Computed values

Task: estimate the LAK on r2SCAN geometries result for an In atom (bonded to 6 O; 2.95 Å from the defect) at interstitial H (charge -1; as a hydroxyl; nearest metals In at 2.2 Å, In at 2.5 Å, Zn at 2.5 Å, In at 2.9 Å and Zn at 3.2 Å) in amorphous indium-zinc oxide (2:1 In:Zn) (remark: such values missed their lab check, which had only other elements; a learned potential made the glass; it may ionize in a larger cell; metals trap two of the electrons, and in HSE06 such forms are almost never as stable as charge +1).
Answer: ¹¹⁵In NMR quadrupolar coupling parameter C_Q -220 MHz

Task: estimate the r²SCAN result for an In atom (bonded to 6 O at 2.11 to 2.44 Å) in amorphous indium-zinc oxide (5:1 In:Zn) (quenched, defect-free, sample ID 7) (remark: such values missed their lab check, which had only other elements; a learned potential made the glass).
Answer: ¹¹⁵In NMR quadrupolar coupling parameter C_Q -175 MHz and EFG tensor asymmetry 0.88

Task: estimate the LAK on r2SCAN geometries result for an In atom (bonded to 6 O; 3.27 Å from the defect) at interstitial H (charge -1; as H on metal; nearest metals Ga at 1.6 Å, In at 2.0 Å, In at 3.1 Å, In at 3.3 Å and In at 3.4 Å) in amorphous InGaZnO_x (In/Ga/Zn molar ratio 4/1/1) (remark: such values missed their lab check, which had only other elements; a learned potential made the glass; usually not the lowest form at this charge; includes a lasting rearrangement of the glass).
Answer: ¹¹⁵In NMR quadrupolar coupling parameter C_Q -138 MHz

Task: estimate the r²SCAN result for an In atom (bonded to 5 O at 2.05 to 2.28 Å) in amorphous In-Ga oxide (In:Ga = 1:1) (defect-free, quenched sample 8) (remark: such values missed their lab check, which had only other elements; a learned potential made the glass).
Answer: ¹¹⁵In NMR quadrupolar coupling parameter C_Q 317 MHz and EFG tensor asymmetry 0.75

Task: estimate the r²SCAN result for an In atom (bonded to 6 O at 2.08 to 2.44 Å) (the lower in coupling of 2 such) in amorphous indium-gallium oxide (2:1 In:Ga) (quenched, defect-free, sample ID 6) (remark: such values missed their lab check, which had only other elements; a learned potential made the glass).
Answer: ¹¹⁵In NMR quadrupolar coupling parameter C_Q 243 MHz and EFG tensor asymmetry 0.69

Task: estimate the HSE06 on r2SCAN geometries result for an In atom (bonded to 5 O; 3.50 Å from the defect) at an O vacancy with one H 2.5 Å away (charge -1; as H on metal; the missing O was bonded to 2 In and 1 Ga; the metals nearest to the vacant site are In at 1.4 Å, Ga at 1.6 Å, In at 2.2 Å, In at 3.2 Å and In at 3.5 Å) in amorphous InGaZnO_x (In/Ga/Zn molar ratio 10/1/1) (remark: such values missed their lab check, which had only other elements; a learned potential made the glass; metals trap two of the electrons, and in HSE06 such forms are almost never as stable as charge +1).
Answer: ¹¹⁵In NMR quadrupolar coupling parameter C_Q -227 MHz

Task: estimate the LAK on r2SCAN geometries result for an In atom (with a share of the trapped electrons; neighbours O at 2.12, 2.12, 2.13 and 2.16 Å; nearest metal Ga at 3.07 Å; 2.04 Å from the defect) at an O vacancy (charge 0; the missing O was bonded to 2 In and 2 Ga; nearest metals Ga at 1.6 Å, In at 2.0 Å, In at 2.2 Å, Ga at 2.2 Å and Zn at 3.5 Å) in amorphous In-Ga-Zn oxide (In:Ga:Zn = 2:3:1) (remark: such values missed their lab check, which had only other elements; a learned potential made the glass).
Answer: ¹¹⁵In NMR quadrupolar coupling parameter C_Q -155 MHz and EFG tensor asymmetry 0.67

Q: What does LAK on r2SCAN geometries give for an In atom (bonded to 6 O; to 5 O without the defect; 3.68 Å from the defect) at interstitial H (charge -1; as H on metal; nearest metals In at 1.9 Å, In at 1.9 Å, In at 2.4 Å, In at 3.1 Å and In at 3.2 Å) in amorphous indium-gallium oxide (3:1 In:Ga) (remark: such values missed their lab check, which had only other elements; a learned potential made the glass; usually not the lowest form at this charge)?
A: The ¹¹⁵In NMR quadrupolar coupling parameter C_Q is 130 MHz.

Q: What does HSE06 on r2SCAN geometries give for an In atom (bonded to 4 O; to 5 O without the defect; 2.91 Å from the defect) at an O vacancy holding one H (charge +1; as H on metal; the missing O was bonded to 1 In, 1 Ga and 1 Zn; nearest metals Zn at 2.0 Å, Ga at 2.0 Å, In at 2.9 Å, Ga at 3.1 Å and Ga at 3.2 Å) in amorphous InGaZnO_x (In/Ga/Zn molar ratio 1/2/1) (remark: such values missed their lab check, which had only other elements; a learned potential made the glass; the sign means little, as η is near 1)?
A: The ¹¹⁵In NMR quadrupolar coupling parameter C_Q is 195 MHz.

Task: estimate the HSE06 on r2SCAN geometries result for an In atom (bonded to 6 O; to 5 O without the defect; 2.72 Å from the defect) at interstitial H (charge -1; as a hydroxyl; nearest metals Zn at 2.5 Å, Zn at 2.6 Å, Zn at 2.6 Å, Ga at 2.7 Å and In at 2.7 Å) in amorphous InGaZnO_x (In/Ga/Zn molar ratio 2/1/3) (remark: such values missed their lab check, which had only other elements; a learned potential made the glass; it may ionize in a larger cell; metals trap two of the electrons, and in HSE06 such forms are almost never as stable as charge +1).
Answer: ¹¹⁵In NMR quadrupolar coupling parameter C_Q 294 MHz

Q: What does HSE06 on r2SCAN geometries give for an In atom (bonded to 6 O at 2.08 to 2.28 Å) in amorphous InGaZnO_x (In/Ga/Zn molar ratio 3/2/1) (quenched, defect-free, sample ID 8) (remark: such values missed their lab check, which had only other elements; a learned potential made the glass)?
A: The ¹¹⁵In NMR quadrupolar coupling parameter C_Q is 208 MHz.

Q: What does LAK on r2SCAN geometries give for an In atom (bonded to 6 O; 3.42 Å from the defect) at interstitial H (charge +1; as a hydroxyl; nearest metals In at 2.6 Å, In at 2.7 Å, In at 3.1 Å, In at 3.3 Å and In at 3.4 Å) in amorphous In2O3 (remark: such values missed their lab check, which had only other elements; a learned potential made the glass; includes a lasting rearrangement of the glass)?
A: The ¹¹⁵In NMR quadrupolar coupling parameter C_Q is 126 MHz.

Q: What does r²SCAN give for an In atom (bonded to 5 O; to 6 O without the defect; 2.24 Å from the defect) at an O vacancy with one H 2.9 Å away (charge -1; as H on metal; the missing O was bonded to 2 In, 1 Ga and 1 Zn; the metals nearest to the vacant site are Ga at 1.4 Å, In at 2.0 Å, In at 2.2 Å, Zn at 2.4 Å and Ga at 3.2 Å) in amorphous InGaZnO_x (In/Ga/Zn molar ratio 3/1/1) (remark: such values missed their lab check, which had only other elements; a learned potential made the glass; the structure isn't a minimum in HSE06; it may ionize in a larger cell; metals trap two of the electrons, and in HSE06 such forms are almost never as stable as charge +1)?
A: The ¹¹⁵In NMR quadrupolar coupling parameter C_Q is -231 MHz and the EFG tensor asymmetry is 0.61.

Task: estimate the LAK on r2SCAN geometries result for an In atom (bonded to 5 O; to 4 O without the defect; 3.96 Å from the defect) at an O vacancy with one H 4.6 Å away (charge +1; as H on metal; the missing O was bonded to 1 In and 3 Zn; the metals nearest to the vacant site are Zn at 1.9 Å, Zn at 2.3 Å, In at 2.6 Å, Zn at 2.9 Å and Ga at 3.2 Å) in amorphous InGaZnO4 generated with a cooling rate of 270 K/ps (remark: such values missed their lab check, which had only other elements; a learned potential made the glass; includes a lasting rearrangement of the glass).
Answer: ¹¹⁵In NMR quadrupolar coupling parameter C_Q -315 MHz